Formula; Functional; Shortest Al–Cu bond length between adsorbate and surface [Å]; Shortest H–Cu bond length between adsorbate and surface [Å]; d_Al–Cl of the adsorbed species [Å]; d_Al–H of the adsorbed species [Å]
AlH₂Cl on Cu(111); rev-vdW-DF2; 2.45; 1.64; 2.10; 1.76